monoclinic ordered Zn0.5Cd0.5Se2 [P21/c] | DFT (PBEsol) | volume per atom 22.1 Å³ per atom
triclinic C3H3N7S3 [P-1], at 4.5 GPa | HSE06+D3 | volume per atom 11.4 Å³ per atom
orthorhombic AuPd3 [Cmmm], at 6 GPa | DFT (PBEsol) | volume per atom 14.7 Å³ per atom
Sb4S3Se2Te [P3m1], +0.75% uniaxial strain along [1-100] | r²SCAN+D3(BJ) | volume per atom 26.9 Å³ per atom
rhombohedral CdHg3S2Te2 [R3m], -1% uniaxial strain along [1-100] | r2SCAN meta-GGA | volume per atom 30.6 Å³ per atom
orthorhombic LaCuAg3Si2 [Amm2] | SevenNet-l3i5 (machine-learned potential) | volume per atom 18.6 Å³ per atom
rhombohedral HfTaC2 [R-3m], -1% biaxial strain in the (10-10) plane | DFT (PBEsol) | volume per atom 11.4 Å³ per atom
trigonal Hg3SSe2 [P3m1] | PET-OMAD-S+D3(BJ) (machine-learned potential) | volume per atom 26.7 Å³ per atom
orthorhombic carbon ditelluride [Pbcn], at 0.5 GPa | HSE06+D3 | volume per atom 34.7 Å³ per atom
trigonal Co5Ni2Si2Ge2 [P3m1] | DFT (PBEsol) | volume per atom 11.3 Å³ per atom
hexagonal TaRu2 [P6422], at 4 GPa | PET-MAD-S 1.6 (machine-learned potential) | volume per atom 15.1 Å³ per atom
monoclinic BaAg2GeS3Se [P21] | r2SCAN meta-GGA | volume per atom 24.7 Å³ per atom
cubic Cr3Sn [Pm-3n] | r²SCAN+rVV10 | volume per atom 13.3 Å³ per atom
C7H8Se [P21] | r²SCAN+D3(BJ) | volume per atom 10.6 Å³ per atom
triclinic Cs2CaSnO4 [P-1], P-1 order | SevenNet-l3i5 (machine-learned potential) | volume per atom 18.0 Å³ per atom
NbMoPtNi [Pmmm] | r2SCAN meta-GGA | volume per atom 14.6 Å³ per atom